amorphous InGaZnO4 (a-InGaZnO4), O atom (neighbours Zn at 1.91 Å (which has 4 O), Zn at 2.06 Å (5 O), In at 2.15 Å (5 O), In at 2.35 Å (6 O); 1.79 Å from the defect) at an O vacancy (charge +2; the missing O was bonded to 1 In, 1 Ga and 1 Zn; nearest metals In at 2.1 Å, Ga at 2.3 Å, Zn at 2.4 Å, In at 3.0 Å and In at 3.4 Å)
functional: r2SCAN
remark: such values missed their lab check; a learned potential made the glass
electric quadrupole coupling constant C_Q of the O-17 nucleus: 2.45 MHz
EFG asymmetry parameter η: 0.67